| crystal | system | method | remark | result |
|---|---|---|---|---|
| reaction RuO(Cp)* → RuO* + (Cp)* on Ru(10-11) | - | r2SCAN+rVV10//rev-vdW-DF2 | the same calculation in rev-vdW-DF2 missed its lab check; DFT didn't follow the whole path | activation barrier from the adsorbed reactant 0.79 eV |
| dissociation of adsorbed HCOOH into adsorbed COOH and H on Mo(110) with 1.7 preadsorbed ethylbenzene molecules per nm² | 1.75 nm² cell, PhEt: ethylbenzene | RPBE//rev-vdW-DF2 | the barrier may be too high, as the path starts above the reactants' lowest state; the search may have missed a lower arrangement of the layer | activation barrier from the adsorbed reactant 0.19 eV; reverse activation barrier from the separately adsorbed products 0.86 eV |